DFT results

[r2SCAN+D3(BJ)] ordered W0.5Mo0.5S1.5Se0.5 in Pmn21, nanosheet, 1-layer-thick film (remark: doubtful): ionization energy = 6.09 eV